Computed values

Q: What does rev-vdW-DF2 give for CN<sub>2</sub>OTe<sub>2</sub> (P2<sub>1</sub>2<sub>1</sub>2<sub>1</sub>) (remark: doubtful)?
A: The lattice constant c is 10.85 Å.

Task: estimate the hybrid DFT (HSE06) result for rutile stannic oxide ((100) biaxial strain, ε = -3%).
Answer: lattice constant c 3.093 Å, density 7.107 g/cm³, mean distance to the nearest neighbour 2.033 Å, shortest distance from Sn to its first shell of neighbours 2.033 Å, longest distance from Sn to its first shell of neighbours 2.063 Å and strain normal to the (100) plane 3.805 %
In experiments on unstrained SnO2 (P42/mnm), the density is 7 g/cm³ (288 to 298 K). In experiments on unstrained SnO2 (rutile, P42/mnm), a = 4.737, c = 3.186 Å (low temperature).